aluminum nitride AlN, B-N pair (B_Al–N_i), Cs-symmetric defect, net charge -1; HSE06 at r2SCAN's lattice; defect bond length d_N-B (shortest): 1.470 Å
gas-phase ion-pair formation e⁻ + Sc(NMe2)2(OH) → Sc(NMe2)(OH)⁺ + NMe2⁻ + e⁻; B2GP-PLYP-D3(BJ)//ωB97X-D3(BJ) (remark: not checked against measurements); reaction threshold energy from thermochemistry at 0 K: 8.89 eV
bare (110)-oriented GaAs substrate, etch step F2(g) → F (on 1 As) + F (on 1 Ga) (F2 breaking its F-F bond), in-plane cell area of 1.35 nm²; r2SCAN+rVV10 (remark: not checked against measurements; no saddle was found); reaction barrier relative to the initial structure of the pathway: 0.00 eV
H/Ge(111) at a coverage of one H on every top-layer Ge atom, etch step (*Ge)SiHF2 → *GeF + SiHF(g) (SiHF leaving), in-plane cell area of 1.25 nm²; HSE06-D3(BJ)//r2SCAN+rVV10 (remark: its k-points omit Γ, so the gap may be too wide; the saddle covers only part of the step; the saddle may be that of another motion); theoretical thin-slab band gap including surface states at the transition state: 1.67 eV
amorphous In-Ga-Zn oxide (In:Ga:Zn = 2:3:1), O atom (bonded to 1 Ga and 2 Zn; 3.19 Å from the defect) at interstitial H (charge -1; as H on metal; nearest metals In at 2.0 Å, In at 2.0 Å, Ga at 2.6 Å, Zn at 3.2 Å and In at 3.3 Å); LAK on r2SCAN geometries (remark: such values missed their lab check; a learned potential made the glass; usually not the lowest form at this charge); ¹⁷O NMR quadrupolar coupling parameter C_Q: 5.18 MHz
Al2O3 on (0001)-oriented Al0.25Ga0.75N, added F atom (bonded to 1 Ga at 1.83 Å and 1 Al at 1.96 Å with an angle of 136°; 0.7 Å into the amorphous Al2O3 from the interface at the Ga face (0001) of Al0.25Ga0.75N) at a Ga dangling bond (backed by three N) with added F (charge 0; 0.2 Å into the Al0.25Ga0.75N from the interface at the Ga face (0001) of Al0.25Ga0.75N) in a stack; HSE06 ΔSCF (remark: atoms' shifts narrowly missed their lab check; one small model of the interface; the glass has partly ordered); F 1s BE referenced to the Al0.25Ga0.75N VBM (calibrated to a single experimental peak): 683.16 eV
Si, Zn-Ni pair (Zn_Si–Ni_i), charge -1, spin 1/2, about Cs symmetry, nucleus: Si with 4 Si at 2.36 Å, 8.01 Å from the atom with the most spin, mean of 2 alike; PBEsol on HSE06 geometries (remark: the isotropic part lacks core polarization); isotropic hyperfine constant a(²⁹Si): -8.70 MHz; b(²⁹Si) (A∥ = a + 2b): -1.82 MHz
polar orthorhombic (Pca21) Hf0.5Zr0.5O2 with Ba on 6.25% of the cation sites and Nb on 12.5% of the cation sites, stress-free, one quasi-random Hf13Zr13Nb4Ba2O64 cell, uniform polarization reversal with oxygen crossing the cation planes, through Pbcm; r2SCAN+rVV10; V/N_cation at the transition state: 33.85 Å³; theoretical electronic band gap (at the transition state): 3.32 eV